Task: estimate the r2SCAN+U result for NbCoF6 (P-1).
Answer: enthalpy of formation -2.9 eV atom⁻¹

Task: estimate the diffusion Monte Carlo on cohesion (with LDA's fixed nodes, against r2SCAN) result for BeMgC (P4/nmm).
Answer: ΔE_coh (DMC − DFT) -0.24 eV atom⁻¹